Simulation summary

Q: What does SevenNet-0 (machine-learned potential) give for In$_2$GaTe$_2$Se [I4mm, #107]?
A: The incompressibility is 30 GPa.

Q: What does vdW-DF2 give for a $\mathrm{S_{O}}$ center in K$_2$H$_2$MnOF$_5$ [P2$_1$/m, #11] (1 out of 4) (remark: not the ground state)?
A: The net spin magnetisation per cell is 16 Bohr magnetons and the maximum local spin moment is 3.636 Bohr magnetons.

Task: estimate the HISS+SOC result for Co4ZrNbGe4 [Cmmm].
Answer: calculated energy band gap 0.0 eV

Task: estimate the GGA-PBEsol result for a $\mathrm{Ta_{Ti}}$ center in TiAuAl [F-43m, #216] (1 out of 8).
Answer: substitution energy 1.5 eV

Task: estimate the HSE result for a neutral $\mathrm{Ag_{Sn}}$ center in Ag$_5$In$_2$Sn [Pmmm, #47] (32-atom host supercell) (remark: doubtful: the k-mesh, or the interpolation on it, may be too coarse).
Answer: DOS near E$_F$ (about ±0.4 eV) 0.269 states/eV per atom

Q: What does r²SCAN give for PtPd$_3$P [C2/m, #12]?
A: The lattice parameter along the a axis is 7.823 Å, the unit-cell parameter b is 7.843 Å and the cell length c is 5.298 Å.

Q: What does r²SCAN give for SrSnF6 [P312]?
A: The calculated maximum gap around the Fermi energy is 6.601 eV and the calculated energy gap between occupied and unoccupied states is 6.601 eV.

Q: What does SevenNet-l3i5 (machine-learned potential) give for Ba$_2$La$_6$Te$_5$S$_3$ [Imm2, #44]?
A: The formation enthalpy is -1.7 eV/atom.

Q: What does r²SCAN give for Y substituting for Pd in pyrite-type PdN2 [Pa-3] (12.5% Y) (remark: doubtful)?
A: The lattice parameter along the a axis is 5.061 Å, the average bond length at the dopant site (6 nearest neighbors) is 2.347 Å and the ΔV/V (per-atom volumes) is 1.566 %.

Q: What does HSE give for a neutral $\mathrm{V_{Te}}$ center in Na$_6$OTe$_2$ [P-3m1, #164] (27-atom supercell, referenced to the pure elements) (remark: doubtful: it includes the strain energy of another functional's geometry)?
A: The energy of formation is 4.1 eV.

Q: What does HSE12s give for the (100) surface of Ta5Co [C2/m] (4.8 Å film)?
A: The net spin moment is 0.5 Bohr magnetons per atom.

Q: What does WC give for the (100) surface of Y3PSb2 [I4/mmm] (6.3 Å film) (remark: doubtful: it includes the strain energy of another functional's geometry)?
A: The surface formation energy is 1.3 J/m².